A Rb_Ba center in monoclinic Ba₂LaO₆Ta [C2/m, no. 12] (x_Rb = 8.33%) was studied in HSE06, where its computed width of the largest electronic gap close to EF equals 4.842 eV, its net μ_spin per cell equals 1 μ_B and its maximum site-projected spin moment equals 0.084 μ_B.
Within GGA-PBEsol, trigonal GaGeSb [P3̄m1, no. 164] is found to have a length of lattice vector a of 4.224 angstrom and a c lattice constant of 10.40 angstrom.
A Fe_In center in Cu3Au-type InPt₃ (1 out of 8) was studied in vdW-DF2 (remark: doubtful), where its net μ_spin per cell equals 5.013 μ_B.
Within r²SCAN+rVV10, the (110) face of NaCl-type AsSn (16.2 Å thick film) is found to have a density of states N(E) averaged over approximately EF ± 0.2 eV of 0.382 states/eV per atom.